When trichloro(propyl)silane adsorbed on model SiOCH: methylated a-SiO₂, 2.8 Si-CH₃ nm⁻², 1.4 OH nm⁻² (1.45 nm² cell) is calculated with transition-state theory on rev-vdW-DF2//r²SCAN+rVV10 (remark: not checked against measurements; one patch of a glass that a learned potential made; the slab may have a lower form), the Arrhenius parameter Ea of molecular desorption at 250 °C is 0.52 eV, the base-10 logarithm of the rate constant for desorption of the intact molecule in s⁻¹ at 150 °C is 11.2 and the base-10 logarithm of the rate constant for desorption of the intact molecule in s⁻¹ at 250 °C is 12.4.
When HfCl4 adsorbed on a full inhibitor layer of bis(dimethylamino)dimethylsilane (bound by SiMe2(NMe2)2 + H* → SiC4H12N* + C2H7N; 2.0 per nm²), less one molecule per cell, on β-phase Si₃N₄(0001) covered by 6.0 OH and 6.0 NH per nm² (1.50 nm² cell) is calculated with transition-state theory on r²SCAN+rVV10 (remark: not checked against measurements; the slab has a lower form; with estimated vibrations), the Arrhenius parameter Ea of molecular desorption at 250 °C is 1.63 eV, the log10 of the frequency factor for molecular desorption in s⁻¹ at 250 °C is 18.0, the base-10 logarithm of the rate constant for desorption of the intact molecule in s⁻¹ at 150 °C is -1.4, the base-10 logarithm of the rate constant for desorption of the intact molecule in s⁻¹ at 250 °C is 2.3 and the base-10 logarithm of the rate constant for desorption of the intact molecule in s⁻¹ at 350 °C is 4.8.